Q: What does PW91 give for MgSc2Al (space group Fm-3m)?
A: The DOS within ~0.2 eV of EF is 0.685 states/eV per atom and the Fermi-surface average of vF is 3.100 10⁵ m/s.

Task: estimate the PBE+D3(BJ) result for HgPbSTe (space group P3m1).
Answer: DOS within ~0.2 eV of EF 0.050 states/eV per atom

Q: What does vdW-DF2 give for CdGa2Bi2 (space group Cmmm)?
A: The DOS within ~0.2 eV of EF is 0.526 states/eV per atom.

Q: What does PBEsol give for InCuOTe (space group Pmm2)?
A: The DOS within ~0.2 eV of EF is 0.308 states/eV per atom and the Fermi-surface average of vF is 4.317 10⁵ m/s.

Q: What does PBEsol give for IrCo5 (space group Cmmm) (uniaxial [100] strain of -2%)?
A: The DOS within ~0.2 eV of EF is 1.428 states/eV per atom, the spin polarisation of the electronic states near the Fermi level is -28.13 %, the highest spin moment of any atom is 1.530 μB, the energy relative to the unstrained structure is 2.630 meV per atom and the σ (uniaxial, tension positive) is -3.823 GPa.

Q: What does PBEsol give for a sheet of GeGa2Te4?
A: The DOS within ~0.2 eV of EF is 0.200 states/eV per atom.

Task: estimate the PBEsol result for La3Mn3Al2C2 (space group P-4m2) (12 GPa).
Answer: DOS within ~0.2 eV of EF 0.780 states/eV per atom, spin polarisation of the electronic states near the Fermi level 0.82 % and highest spin moment of any atom 2.377 μB

Task: estimate the PBE result for gamma-ZrH (space group P42/mmc) (12 GPa).
Answer: DOS within ~0.2 eV of EF 0.503 states/eV per atom and Fermi-surface average of vF 3.921 10⁵ m/s

Q: What does PBE give for MgAl (space group P2/m) (uniaxial [001] strain of +0.5%)?
A: The DOS within ~0.2 eV of EF is 0.452 states/eV per atom.

Task: estimate the PBEsol result for HfTiVN3 (space group I4mm) (biaxially strained by +2.4% in the (001) plane).
Answer: DOS within ~0.2 eV of EF 0.584 states/eV per atom, energy relative to the unstrained structure 23.50 meV per atom and mean in-plane stress (negative in compression) 15.11 GPa

Q: What does LDA give for MnCoPdNi (space group Pmmm)?
A: The DOS within ~0.2 eV of EF is 1.429 states/eV per atom, the spin polarisation of the electronic states near the Fermi level is 0.72 % and the highest spin moment of any atom is 2.886 μB.

Q: What does AM05 give for LaHg (space group Pm-3m) (on the lattice of LaZn)?
A: The DOS within ~0.2 eV of EF is 1.154 states/eV per atom and the Fermi-surface average of vF is 4.439 10⁵ m/s.